Calculated properties

Compound; Space group; Case; observed; Functional; Result
Rb4MgF6; R-3c; -; -; r2SCAN+rVV10; net moment 0.0 μB/atom
Ca3Si2B15; Cmmm; -; -; r²SCAN; volume 11 Å³/atom
CuAlTe2; Pna2_1; -; CuAlTe2 (chalcopyrite, I-42d): density 5.47 g/cm³ (298 K); r²SCAN; "density 5.24 g/cm³; energy above competing phases 8 meV/atom; cohesive energy 3.42 eV/atom"
CaAl2SiN4; P3_121; -; -; r²SCAN; volume 11 Å³/atom
Ca4Sc7HfZr4AsS23; P1; neutral S vacancy; -; r2SCAN+rVV10; change of the net moment by a vacancy 0.00 μB
ZrBr2(01-1) surface; P-1; -; -; r2SCAN+rVV10; surface energy 0.3 J/m2
Co5Ge; C2/m; (001) surface, slab: large; -; RPBE; adsorption energy of O by RPBE 0.92 eV
NiRe2O8; P2_13; -; -; r2SCAN+U; net moment 0.0 μB/atom